Calculated properties

* (11-20) rhombohedral YCo2Zn surface in R3m, 8.0 Å film: r2SCAN density of states within about 0.2 eV of the Fermi level 0.655 states/eV per atom, spin polarisation near the Fermi level -19.25 %, largest spin moment on one atom 1.693 μB
* (110) tetragonal Nb8W surface in I4/mmm, 6.9 Å film: r²SCAN+SOC density of states within about 0.2 eV of the Fermi level 1.181 states/eV per atom
* tetragonal Ir2AuZn3 in P4/mmm: r2SCAN density of states within about 0.2 eV of the Fermi level 0.260 states/eV per atom
* (010) monoclinic Mg2HfZr3N6 surface in C2/m, 4.8 Å film: r2SCAN density of states within about 0.2 eV of the Fermi level 0.313 states/eV per atom
* TiV2 in I4/mmm, (110) surface, 4.3 Å film: r²SCAN+D3(BJ)-ATM density of states within about 0.2 eV of the Fermi level 1.736 states/eV per atom
* Mg2La3Au3Sn in Amm2, (010) surface, 19.6 Å film: HSE06 density of states within about 0.2 eV of the Fermi level 0.581 states/eV per atom
* (010) orthorhombic FePtCu surface in Imm2, 9.1 Å film: HISS density of states within about 0.2 eV of the Fermi level 0.265 states/eV per atom, spin polarisation near the Fermi level -14.75 %, largest spin moment on one atom 3.582 μB
* Sr2TcO4, (001) film, about 13 Å thick: r2SCAN density of states within about 0.2 eV of the Fermi level 0.319 states/eV per atom
* trigonal Cs2UI6 in P-3m1: PBEsol (remark: doubtful: the run may have ended in a false, metastable or unconverged electronic or spin state) density of states within about 0.2 eV of the Fermi level 1.186 states/eV per atom
* (010) orthorhombic Ti3CN2 surface in Cmcm, 12.7 Å film: HISS density of states within about 0.2 eV of the Fermi level 0.271 states/eV per atom
* orthorhombic Ta5Cr in Cmmm: HISS+SOC density of states within about 0.2 eV of the Fermi level 0.860 states/eV per atom
* (10-10) hexagonal Y3CBi surface in P63/mmc, 11.7 Å film: LDA density of states within about 0.2 eV of the Fermi level 0.976 states/eV per atom
* AgCu2Al in P4mm, (110) surface, 10.9 Å film: HSE06 density of states within about 0.2 eV of the Fermi level 0.287 states/eV per atom
* Pd3Ni7 in C2/m: HSE06 density of states within about 0.2 eV of the Fermi level 0.285 states/eV per atom, spin polarisation near the Fermi level -31.65 %, largest spin moment on one atom 1.176 μB
* ScPd2Cu in I4/mmm, (100) surface, 4.0 Å film: r2SCAN density of states within about 0.2 eV of the Fermi level 0.577 states/eV per atom
* K2CuO2, (110) film, about 11 Å thick (on the ordered crystal's own axes), with Ni for the outermost Cu: PBEsol density of states within about 0.2 eV of the Fermi level 0.558 states/eV per atom, spin polarisation near the Fermi level -76.57 %, largest spin moment on one atom 1.218 μB
* MgYNi2Si2 in P-3m1: PBEsol density of states within about 0.2 eV of the Fermi level 0.521 states/eV per atom
* (0001) rhombohedral TaIr3 surface in R-3m, 4.5 Å film: HSE12s density of states within about 0.2 eV of the Fermi level 0.835 states/eV per atom
* monoclinic PdAu2Sn2 in C2/c: r2SCAN (remark: doubtful) density of states within about 0.2 eV of the Fermi level 0.337 states/eV per atom
* (10-10) rhombohedral Sc4RhPt2Zn surface in R-3m, 6.6 Å film: PBEsol density of states within about 0.2 eV of the Fermi level 0.772 states/eV per atom
* tetragonal LaPdNiGe2 in P4/nmm: HSE06 density of states within about 0.2 eV of the Fermi level 0.382 states/eV per atom
* SrZn, (001) film, about 12 Å thick, with Si for the outermost Zn: optPBE-vdW (remark: doubtful: the cells may differ in a second way, such as a distortion that only some of them made, so their differences needn't come from the stated change) density of states within about 0.2 eV of the Fermi level 0.823 states/eV per atom
* TaNi2Al3 in P4/mmm, (110) surface, 4.0 Å film: HSE06 (remark: doubtful) density of states within about 0.2 eV of the Fermi level 0.360 states/eV per atom
* BaNi2Ge in R-3m: OFR2 density of states within about 0.2 eV of the Fermi level 0.757 states/eV per atom, mean Fermi velocity 3.931 10⁵ m/s